Computed values

According to MVS, the (010) facet of Ag<sub>3</sub>BrI<sub>2</sub> in Imm2 (6.7 Å film) has a theoretical band gap of 2.85 eV.

At the hybrid DFT (HSE06) level, a neutral selenium-site vacancy (V<sub>Se</sub>) (site 2 of 2) in ordered BaS<sub>0.25</sub>Se<sub>0.75</sub> in R-3m (32-atom cell, from the pure elements) (remark: doubtful: it includes the strain energy of another functional's geometry) shows a defect formation energy of 5.04 eV.

At the DFT (r2SCAN) level, the (110) surface of La3Pd in Cmcm (7.3 Å film) shows a density of states within about 0.4 eV of the Fermi level of 1.399 states/eV per atom.

According to DFT (r2SCAN), the (10-10) facet of vanadium molybdenum phosphide VMoP<sub>2</sub> in P-3m1 (10.9 Å film) has a density of states within about 0.2 eV of the Fermi level of 0.633 states/eV per atom.

At the LAK level, the strontium palladium indium silicide SrPd<sub>2</sub>InSi in P4/nmm (remark: doubtful: it includes the strain energy of another functional's geometry) shows an energy of formation of -0.64 eV/atom.

According to AM05, a neutral yttrium-on-palladium antisite (Y<sub>Pd</sub>) in intermetallic YPd<sub>2</sub>Al in P6<sub>3</sub>/mmc (32-atom cell, from the pure elements) (remark: doubtful: it includes the strain energy of another functional's geometry) has a defect formation energy of 2.44 eV.

At the DFT-LDA level, the (110) facet of intermetallic Hf<sub>3</sub>Au<sub>5</sub> in P4/mmm (7.4 Å film) (remark: doubtful: it includes the strain energy of another functional's geometry) shows a surface energy of 1.91 J/m2.

At the hybrid DFT (HSE06) level, Pd substituting for Ti in CaTi2O4 in Cmcm (1 in 12) (remark: doubtful: the cell isn't fully relaxed) shows a density of states within about 0.4 eV of the Fermi level of 0.093 states/eV per atom.